Simulation summary

| formula | space group | functional | formation energy from the elements [eV atom⁻¹] | experiment |
|---|---|---|---|---|
| covellite CuS | P63/mmc | r²SCAN+rVV10 | -0.28 | formation enthalpy = -53.1 kJ/mol (298 K) |
| Fe$_4$(PO$_4$)$_3$ | Cc, monoclinic | r²SCAN+U | -2.16 | - |
| Sb2TeI | R-3m | r²SCAN+rVV10 | -0.18 | - |
| Ti$_2$VPt$_5$ | Ibam, orthorhombic | r²SCAN | -0.88 | - |
| CuPtF$_6$ | P$\bar{1}$, triclinic | r²SCAN+U | -1.68 | - |
| MnNi$_3$Ge$_2$ | P2$_1$/m, monoclinic | r²SCAN | -0.27 | - |
| Sr2Sn | Fm-3m | HSE | -0.67 | - |
| 2H-YCuO$_2$ | P6$_3$/mmc, hexagonal | r²SCAN | -2.59 | - |
| CaIn$_2$As$_2$ | P6$_3$/mmc, hexagonal | r²SCAN+rVV10 | -0.77 | - |
| Pd$_7$Se$_4$ | P2$_1$2$_1$2, orthorhombic | r²SCAN | -0.30 | - |
| MgInGaO$_4$ | Imma, orthorhombic | r²SCAN | -2.25 | - |
| ScZr3N | Pm-3m | r²SCAN | -0.77 | - |